Simulation summary

* TaNiB2, (001) film, about 8 Å thick, with Fe for the outermost Ni: DFT-PBEsol average nearest-neighbor distance 1.987 Å, z_max − z_min of the atomic positions 6.761 Å, nearest-neighbor distance between a substituted site and the rest of the film 2.065 Å
* luzonite-type GaIn3As4 [#215], neutral Ga-on-As antisite defect, vs. pure elements, 32 atoms/cell: DFT (LDA) defect formation enthalpy ΔHf 1.84 eV